Within HSE06, V_O with added Cl near the a-Al2O3/a-SiO2 interface (1.2 Å into the amorphous Al2O3 from interface 1) (remark: one site in one model; shallow levels aren't counted; includes a wider rearrangement of the stack) is found to have a stable charge state q at E_F = E_V (amorphous Al2O3) of 1 e and a stable charge state at the CBM of amorphous Al2O3 of -1 e.